Calculated properties

* orthorhombic CaFeTi$_{2}$N$_{4}$ (Cmcm): HSE06 calculated band gap E$_{g}$ 0.00 eV
* pyrochlore-type La$_{2}$Zr$_{2}$O$_{7}$: GW (G0W0@r2SCAN) calculated band gap E$_{g}$ 6.02 eV
* hexagonal Hf$_{3}$Zr$_{3}$NiBi$_{2}$ (P$\bar{6}$2m): r2SCAN calculated band gap E$_{g}$ 0.00 eV
* KH (Fm-3m): HSE06 calculated band gap E$_{g}$ 4.50 eV
* tetragonal Ca$_{2}$Pt$_{3}$Zn$_{4}$In (P$\bar{4}$m2): r2SCAN calculated band gap E$_{g}$ 0.00 eV
* triclinic C$_{12}$H$_{8}$Cl$_{2}$N$_{2}$O$_{4}$S (P$\bar{1}$): HSE06 calculated band gap E$_{g}$ 3.18 eV
* C8H10Li4O13 (C2221): HSE06 calculated band gap E$_{g}$ 6.31 eV
* rock-salt SnTe (Fm$\bar{3}$m): GW (G0W0@HSE06) calculated band gap E$_{g}$ 0.22 eV [observed: band gap 0.18 eV (NaCl type, 300 K)]
* monoclinic Tl$_{3}$I$_{2}$Cl (C2/c): r2SCAN+rVV10 calculated band gap E$_{g}$ 2.33 eV
* C13H12Br2N2OZn (P-1): HSE06 calculated band gap E$_{g}$ 3.26 eV
* monoclinic PaMoO$_{5}$ (C2/c): HSE06 calculated band gap E$_{g}$ 1.32 eV
* CsNaPdBi2 (Cmcm): HSE06 calculated band gap E$_{g}$ 0.69 eV
* tetragonal IrPdPt$_{6}$ (P4/mmm): r2SCAN calculated band gap E$_{g}$ 0.00 eV
* rhombohedral PbCd(SeO$_{3}$)$_{2}$ (R$\bar{3}$): r2SCAN calculated band gap E$_{g}$ 3.55 eV
* orthorhombic C$_{6}$H$_{4}$CuN$_{4}$O$_{2}$ (P2$_{1}$2$_{1}$2$_{1}$): HSE06 calculated band gap E$_{g}$ 3.06 eV
* orthorhombic ordered Mg$_{0.5}$Zn$_{0.5}$Se (Pmc2$_{1}$): GW (G0W0@r2SCAN) calculated band gap E$_{g}$ 3.60 eV